Calculated properties

1. FeMnSr2O6 [Fm-3m]: optB88-vdW maximum local spin moment 2.833 μB
2. Al3In2CuO8 [Cm]: DFT (LDA) maximum local spin moment 0.001 μB
3. Ti2NiMgO6 [R3]: DFT-PBEsol maximum local spin moment 1.488 μB
4. Mn4Ca5O9 [Cm]: PBE+U maximum local spin moment 4.610 μB
5. V2YBaO6 [P-1]: PBE+U maximum local spin moment 1.830 μB
6. FeCrO3 [R3c]: vdW-DF-cx maximum local spin moment 3.587 μB
7. V2NiKO7 [P2/c]: DFT-r2SCAN maximum local spin moment 0.930 μB
8. vanadium(II) bromide [P-3m1], cell parameters taken from VI2: r2SCANh maximum local spin moment 2.706 μB